| Crystal | Symmetry | Case | Method | Remark | Result |
|---|---|---|---|---|---|
| fergusonite yttrium orthoniobate | C2/c, #15 | Nb-site Fe (Fe_Nb) | r²SCAN with HSE06 band edges | - | unpaired-spin count for q = +1 2; unpaired-spin count for q = 0 3; unpaired-spin count for q = -1 4; unpaired-spin count for q = -2 5; unpaired-spin count for q = -3 4 |
| Cu2AlBSe4 | I-4, #82 | vacancy on the Al sublattice (V_Al) | r²SCAN with HSE06 band edges | further charges may be stable | unpaired-spin count for q = -1 2; unpaired-spin count for q = -2 1; unpaired-spin count for q = -3 0.00 |